GeC7 (P-43m, cubic)
functional: PBE
volume: 7.2 Å³/atom

intermetallic TiMo (Cmmm, orthorhombic)
functional: LDA
volume: 15.0 Å³/atom